[r²SCAN molecular dynamics] initially bare α-quartz SiO2(0001), closed by siloxane bridges, then modified (added HCl: 7.0 per nm²), recoil ejection of HCl from the surface, kick along the outward normal to the group HCl as a whole, which has no covalent bonds to the surface and whose Cl is outermost, 1.44 nm² cell at 0 K, one trajectory after a recoil of 0.1972 eV (remark: may be off, as the trajectory didn't conserve energy well): ClH(ClH)2 exit angle relative to the normal as it clears the surface = 11 degrees, translational kinetic energy of ClH(ClH)2 parallel to the surface at the moment of escape = 0.00 eV, rovibrational kinetic energy of ClH(ClH)2 as it clears the surface = 0.10 eV, total kinetic energy of the slab atoms at the moment the ClH(ClH)2 comes clear = 0.00 eV, maximum substrate atom displacement at the moment of ClH(ClH)2 escape = 0.45 angstrom
[r²SCAN molecular dynamics] fluorinated α-Al2O3(0001), with 15.3 bridging F per nm², then modified (O replaced by 2 F: 4.4 per nm²), recoil ejection of AlF from the surface, kick along the outward normal to the group AlF as a whole with ligands that it shared with its neighbours, which has 5 Al-F and 1 F-Al bonds to the surface and whose Al lies 1.17 Å below the highest atom, 1.37 nm² cell at 0 K, one trajectory after a recoil of 10.09 eV: AlF3 exit angle relative to the normal as it clears the surface = 22 degrees, translational kinetic energy of AlF3 parallel to the surface at the moment of escape = 0.09 eV, rovibrational kinetic energy of AlF3 as it clears the surface = 0.65 eV, total kinetic energy of the slab atoms at the moment the AlF3 comes clear = 1.94 eV, maximum substrate atom displacement at the moment of AlF3 escape = 3.46 angstrom